GFN1-xTB (tight binding) gives SnPbGe3Si3 (space group Pm) (+0.8% biaxial strain in the (001) plane) a V/N of 26.6 Å^3/atom.
PET-OMat-S (machine-learned potential) predicts that LaNiGe2Sn (space group I4mm) (remark: without LO-TO splitting) has a highest-frequency Γ mode without LO–TO splitting of 226 1/cm.
WC predicts that TiVSi (space group P4/nmm) (uniaxial [100] strain of +1%) has a density of electronic states g(E) within roughly 0.2 eV on either side of the Fermi level of 0.533 states/eV per atom.
HSE06 hybrid DFT gives ScHfRuFe (space group F-43m) an elastic stiffness coefficient c$_{44}$ of 83.45 GPa, a Poisson's ratio from the Hill-averaged bulk and shear moduli of 0.255, a longitudinal wave speed c$_L$ in a polycrystal of 5.467 km s⁻¹, an aggregate shear-wave velocity V$_S$ of 3.136 km s⁻¹ and a Debye characteristic temperature from elastic data of 412.9 K.
DFT (PBEsol) gives Ta2Nb2W4B3C (space group Cm) a density of electronic states g(E) within roughly 0.4 eV on either side of the Fermi level of 0.405 states/eV per atom, a Hill-averaged shear modulus G$_H$ of 122.7 GPa, a Hill-averaged Young's modulus of 318.4 GPa, a Γ-point frequency of the computational cell's topmost phonon branch of 746.4 1/cm, a ΔH$_{mix}$ relative to TaNbW$_2$C$_2$ (Pm) and TaNbW$_2$B$_2$ (Pm) of -0.359 meV/atom and a Poisson's ratio from the Hill-averaged bulk and shear moduli of 0.298.
TM predicts that TaV4Mo3 (space group P4/mmm) has a theoretical bandgap of 0.00 eV.
vdW-DF3-opt2 gives Y$_3$ScPt$_4$ (space group P4/mmm) an enthalpy of formation of -1.23 eV/atom.
DFT (PBEsol) predicts that Ti2NiAl3 (space group P3m1) (on the lattice of Ti2AgAl3) has a density of electronic states g(E) within roughly 0.2 eV on either side of the Fermi level of 0.841 states/eV per atom.
MACE-MPA-0 (machine-learned potential) gives CuPtAl2 (space group Cmmm) a V/N of 13.9 Å^3/atom.
AFQMC predicts that rocksalt quicklime (space group Fm-3m) has a cohesive energy E$_c$ of 5.516 eV/atom. In the lab, CaO (Fm-3m) shows a cohesive energy of 5.505 eV per atom (experimental atomization energy per formula unit).
DFT (PBEsol) predicts that TaIr$_2$Ni (space group P4/mmm) has a density of electronic states g(E) within roughly 0.2 eV on either side of the Fermi level of 0.780 states/eV per atom, a mean Fermi velocity ⟨v$_F$⟩ of 2.979 10⁵ m/s, a Hill-averaged shear modulus G$_H$ of 159.0 GPa, a Hill-averaged Young's modulus of 407.9 GPa, an elastic stiffness coefficient c$_{11}$ of 471.2 GPa and an elastic stiffness coefficient c$_{12}$ of 219.0 GPa.
r²SCAN+rVV10 predicts that MgGaTlSe$_2$Te$_2$ (space group C2) has an effective mass of electrons of 0.23 m0.
HSE06 hybrid DFT predicts that Pd$_7$Ga (space group Fm-3m) has a V/N of 14.8 Å^3/atom.
r²SCAN+D3(BJ) gives Ti$_2$PtS$_4$Se$_2$ (space group C2/m) a directional harmonic mean hole mass ⟨1/m$_h$*⟩⁻¹ of 0.433 m0.
sX-LDA gives SrTaNO$_2$ (space group Ima2) a theoretical bandgap of 1.35 eV. Experiment gives SrTaNO2 (perovskite, I4/mcm) an optical gap of 2.2 eV (diffuse reflectance).
DFT (PBEsol) gives CdGaAsTe (space group R3m) an enthalpy of formation of -0.24 eV/atom.
LAK predicts that YRh$_2$NiB (space group P4/mmm) (uniaxial [100] strain of -1%) has a density of electronic states g(E) within roughly 0.2 eV on either side of the Fermi level of 0.063 states/eV per atom.
DFT (PBEsol) predicts that Na$_2$Ga$_2$O$_2$SSe (space group Pm) (+2% biaxial (001) strain at constant perpendicular cell length) has an energy difference ΔE with respect to the unstrained lattice of 5.127 meV/atom and a ⟨σ$_∥$⟩ (tension positive) of 2.070 GPa.
HSE06 hybrid DFT predicts that Ti$_3$Cu$_2$Pd (space group P4/mmm) (in the unit cell of Ti$_3$Ir$_2$Pd) has a theoretical bandgap of 0.00 eV.
PET-MAD-S 1.6 (machine-learned potential) gives Ge$_5$S$_3$Se$_2$ (space group R-3m) a lowest ω$_{opt}$(Γ) (< 0 if imaginary) of -131.5 1/cm.
GW (G0W0 from r²SCAN) predicts that Na$_2$YScS$_4$ (space group P-3m1) has a theoretical smallest valence-to-conduction band gap at the same k-point of 4.254 eV.
HSE06 hybrid DFT predicts that Ba$_2$Ca$_2$GaSn (space group P-1) has an enthalpy of formation of -0.38 eV/atom.
PET-OMat-S+D3(BJ) (machine-learned potential) predicts that Al$_4$PAsSb$_2$ (space group R3m) (remark: without LO-TO splitting) has a highest-frequency Γ mode without LO–TO splitting of 425 1/cm.
DFT (PBEsol) gives MgPt$_4$ZnSb (space group P4/mmm) a lowest ω$_{opt}$(Γ) (< 0 if imaginary) of 72.42 1/cm, a phonon contribution to the basal-plane electrical resistivity at 300 K of 6.787 μΩ-cm, a ρ$_{ph}$(300 K) along c of 4.639 μΩ-cm, an electron-phonon mass enhancement parameter λ of 0.225 and a 300 K electron mean free path of 22.30 nm.